DFT results

Compound; Space group; Theory; Remark; Result
O6 Si2 Ti1; C2; DFT (r2SCAN); doubtful: two programs disagree under PBEsol; directionally averaged linear coefficient of thermal expansion (CTE) at room temperature 12.05 ppm/K
CdHg5S2Se4; P1; optPBE-vdW; -; theoretical electronic band gap 0.00 eV